DFT results

At the r2SCAN ΔSCF on r2SCAN+rVV10 geometries level, a Cl atom (in Cl3Ge; bonded to Ge, and to Ir of the surface; one of 2 alike) of reacted GeCl4 (split into Cl3Ge (on Ir) and Cl (on Ir)) on adsorbate-free Ir(111) (adsorption density 0.98 nm⁻²) (remark: its lab check passed, but had no case like this; other products may be lower) shows a core-level Cl 2p3/2 binding energy (from the Fermi level, calibrated to one measured line) of 198.57 eV.
At the RPBE ΔSCF on r2SCAN+rVV10 geometries level, a Cl atom (bonded to Si; one of 3 alike) of intact adsorbed SiCl4 on O-precovered Ru(0001) (0.25 ML, hcp sites, 2×2) (adsorption density 0.99 nm⁻²) (remark: its lab check passed, but had no case like this; at best metastable, as a reacted form is lower) shows a core-level Cl 2p3/2 binding energy (from the Fermi level, calibrated to one measured line) of 200.36 eV.
According to r2SCAN ΔSCF on r2SCAN+rVV10 geometries, a Cl atom (bonded to 3 W of the surface) of reacted MoO2Cl2 (split into ClMoO2 (on W) and Cl (on W)) on adsorbate-free W(110) (adsorption density 0.88 nm⁻²) (remark: its lab check passed, but had no case like this; other products may be lower) has a core-level Cl 2p3/2 binding energy (from the Fermi level, calibrated to one measured line) of 199.55 eV.
At the HSE06 ΔSCF on r2SCAN+rVV10 geometries level, a Cl atom (in ClOS; bonded to S) of reacted SOCl2 (split into ClOS (on Si) and Cl (on Si)) on Si(100)-(2×1) with the dangling bond of every dimer atom saturated by one H (adsorption density 0.85 nm⁻²) (remark: its lab check passed, but had no case like this; other products may be lower; less sure, as electrons probably drifted into a level that the hole pulls down) shows a core-level Cl 2p3/2 binding energy (from the vacuum level of the adsorbate-free surface, calibrated to one measured line) of 204.47 eV.
At the PBEsol ΔSCF on r2SCAN+rVV10 geometries level, a Cl atom (bonded to Al) of intact adsorbed AlMe2Cl on F-covered α-cristobalite SiO2(101) (F coverage = 4.9 nm⁻²) (adsorption density 0.61 nm⁻²) (remark: its lab check passed, but had no case like this) shows a core-level Cl 2p3/2 binding energy (from the vacuum level of the adsorbate-free surface, calibrated to one measured line) of 204.56 eV.
At the HSE06 ΔSCF on r2SCAN+rVV10 geometries level, a Cl atom (bonded to B) of intact adsorbed BCl3 on Al2O3 (amorphous, 7.2 surface F per nm²) (adsorption density 0.90 nm⁻²) (remark: its lab check passed, but had no case like this; one small patch, and a learned potential made the glass; the surface is metastable, as it has a lower form; partly dissociated, with a bond stretched by over 18%; at best metastable, as a reacted form is lower; a bond of the surface opens) shows a core-level Cl 2p3/2 binding energy (from the vacuum level of the adsorbate-free surface, calibrated to one measured line) of 205.61 eV.
At the RPBE ΔSCF on r2SCAN+rVV10 geometries level, a Cl atom (bonded to 3 Mo of the surface) of the adsorbed product of the step TiCl4 → TiCl3* + Cl* on bare Mo(110) (coverage 0.89 per nm²) (remark: its lab check passed, but had no case like this; the product may have lower forms) shows a core-level Cl 2p3/2 binding energy (from the Fermi level, calibrated to one measured line) of 199.41 eV.
According to r2SCAN ΔSCF on r2SCAN+rVV10 geometries, a Cl atom (bonded to Hf of the surface; accepting an H bond from O) of reacted Si2Cl6 (split into Cl5Si2 (on Hf and O) and Cl (on Hf)) on hydroxylated (-111) surface of monoclinic HfO2 with 2.3 terminal and 2.3 bridging OH groups per nm² (adsorption density 0.76 nm⁻²) (remark: its lab check passed, but had no case like this; other products may be lower) has a core-level Cl 2p3/2 binding energy (from the vacuum level of the adsorbate-free surface, calibrated to one measured line) of 202.72 eV.
At the r2SCAN ΔSCF on r2SCAN+rVV10 geometries level, a Cl atom (bonded to Al, and to Ti of the surface) of intact adsorbed AlMe2Cl on bare TiN(100) (coverage 0.86 per nm²) (remark: its lab check passed, but had no case like this; the hole is probably overscreened in this small cell) shows a core-level Cl 2p3/2 binding energy (from the Fermi level, calibrated to one measured line) of 200.03 eV.
At the HSE06 ΔSCF on r2SCAN+rVV10 geometries level, a Cl atom (bonded to Si) of intact adsorbed SiH2Cl2 on pristine surface of amorphous InGaZnO4 (adsorption density 0.86 nm⁻²) (remark: its lab check passed, but had no case like this; one small patch, and a learned potential made the glass; at best metastable, as a reacted form is lower) shows a core-level Cl 2p3/2 binding energy (from the vacuum level of the adsorbate-free surface, calibrated to one measured line) of 206.78 eV.
According to r2SCAN ΔSCF on r2SCAN+rVV10 geometries, a Cl atom (bonded to Nb; accepting 2 H bonds from N; one of 5 alike) of intact adsorbed NbCl5 on β-Si3N4(0001) with 6.0 NH2 and 6.0 NH per nm² (coverage 0.67 per nm²) (remark: its lab check passed, but had no case like this; less sure, as electrons probably drifted into a level that the hole pulls down) has a core-level Cl 2p3/2 binding energy (from the vacuum level of the adsorbate-free surface, calibrated to one measured line) of 203.07 eV.
According to r2SCAN ΔSCF on r2SCAN+rVV10 geometries, a Cl atom (in BCl; bonded to B) of reacted BCl3 (split into BCl (on Co) and 2 × Cl (on Co)) on adsorbate-free Co(0001) (adsorption density 1.19 nm⁻²) (remark: its lab check passed, but had no case like this; other products may be lower) has a core-level Cl 2p3/2 binding energy (from the Fermi level, calibrated to one measured line) of 199.10 eV.
According to PBEsol ΔSCF on r2SCAN+rVV10 geometries, a Cl atom (in Cl4Si2; bonded to Si, and to Ni of the surface) of reacted Si2Cl6 (split into Cl4Si2 (on Ni and Si) and 2 × Cl (on Si)) on pristine (010) facet of Pnma NiSi (smallest lattice constant b) (adsorption density 0.89 nm⁻²) (remark: its lab check passed, but had no case like this; the thin slab distorts; the surface is metastable, as it has a lower form; other products may be lower) has a core-level Cl 2p3/2 binding energy (from the Fermi level, calibrated to one measured line) of 199.07 eV.
At the r2SCAN ΔSCF on r2SCAN+rVV10 geometries level, a Cl atom (in Cl2Si; bonded to Si; one of 2 alike) of reacted SiHCl3 (split into Cl2Si (on Ru), H (on Ru) and Cl (on Al and Ru)) on bare (110) face of RuAl (adsorption density 1.00 nm⁻²) (remark: its lab check passed, but had no case like this; other products may be lower) shows a core-level Cl 2p3/2 binding energy (from the Fermi level, calibrated to one measured line) of 198.57 eV.
According to PBEsol ΔSCF on r2SCAN+rVV10 geometries, a Cl atom (bonded to Al; one of 3 alike) of intact adsorbed AlCl3 on fluorinated MgO(111), with 13.1 bridging F per nm² (adsorption density 1.09 nm⁻²) (remark: its lab check passed, but had no case like this) has a core-level Cl 2p3/2 binding energy (from the vacuum level of the adsorbate-free surface, calibrated to one measured line) of 204.40 eV.